Computed values

compound; symmetry; system; theory; remark; result
hydroxylated monoclinic ZrO2(-111) surface (4.5 bridging OH/nm²); -; "surface Zr atom (bonded to 6 O, and to O of the adsorbate; 1.7 Å below the adsorbate-free surface's top heavy atom) beside intact adsorbed iPrOH, areal coverage of 0.75 per square nanometer"; PBEsol ΔSCF on r2SCAN+rVV10 geometries; "its lab check passed, but had no case like this; a bond of the surface opens; less sure for a transition metal in a compound"; core-level Zr 3d5/2 binding-energy shift (relative to the substrate's own line) 0.05 eV
free pair of neutral calcium and tungsten atoms; -; lowest state found, E(AB) − E(A) − E(B); scalar-relativistic LDA; "not checked against measurements; lacks spin-orbit coupling, which matters here"; "interaction energy (1 Å apart) 136.0 eV; interaction energy (1.1 Å apart) 85.71 eV; interaction energy (1.2 Å apart) 54.76 eV; interaction energy (1.3 Å apart) 34.61 eV; interaction energy (1.4 Å apart) 21.07 eV; interaction energy (1.5 Å apart) 12.36 eV"
monoclinic HfO2; P21/c, #14; Ti–F complex (Ti_Hf–F_i), most stable configuration of each charge state; DD-r2SCAN; not checked against measurements; "transition level above valence band (-1/-2) 4.29 eV; pressure coefficient of the transition level's height above the valence band (-1/-2) 30 meV/GPa; pressure coefficient of the transition level's depth below the conduction band (-1/-2) -22 meV/GPa"
amorphous In-Ga oxide (In:Ga = 2:1); -; "O atom (neighbours Ga at 1.92 Å (which has 4 O), Ga at 2.02 Å (4 O), In at 2.32 Å (6 O), In at 2.41 Å (7 O); 2.63 Å from the defect) at an O vacancy holding one H (charge +1; as H on metal; the missing O was bonded to 1 In and 2 Ga; nearest metals Ga at 2.1 Å, Ga at 2.5 Å, In at 3.1 Å, Ga at 3.2 Å and Ga at 3.6 Å)"; DFT-r2SCAN; "such values missed their lab check; a learned potential made the glass; the sign means little, as η is near 1"; "quadrupole coupling C_Q of ¹⁷O 2.74 MHz; field-gradient asymmetry η 0.85"
amorphous In-Ga-O with In:Ga = 1:1; -; "O atom (bonded to 1 In and 2 Ga; 3.90 Å from the defect) at interstitial H (charge +1; as a hydroxyl; nearest metals Ga at 2.4 Å, In at 2.6 Å, In at 2.6 Å, In at 2.9 Å and In at 3.2 Å)"; LAK on r2SCAN geometries; "such values missed their lab check; a learned potential made the glass"; quadrupole coupling C_Q of ¹⁷O -4.11 MHz
gaseous SnEt; -; -; PBE0-D3(BJ); -; "Sn-C distance (centre to ligand) 2.199 Å; intrinsic atomic orbital charge on the central Sn 0.28 e; Bader charge on the central Sn 0.43 e"
B1 Ir3 Sc1; Pm-3m, #221; r2SCAN-relaxed structure; DFT-HSE06; -; "ballistic conductance per area (across the (001) plane) 0.508 ×10¹⁵ S/m²; ballistic conductance per area (across the (110) plane) 0.483 ×10¹⁵ S/m²; ballistic conductance per area (across the (111) plane) 0.497 ×10¹⁵ S/m²"
L21 ScNi2Ga; -; -; RPBE + Boltzmann transport; "the same calculation in r2SCAN missed its lab check; the phonons aren't converged"; "electron mean free path at 295 K, as ρλ over the phonon-limited resistivity 4.24 nm; current-weighted electron mean free path at 295 K 4.76 nm"